Formula  Symmetry  Method  Total magnetic moment per atom [μB per atom]
Co5Ni7  P4/mmm  r2SCAN  1.20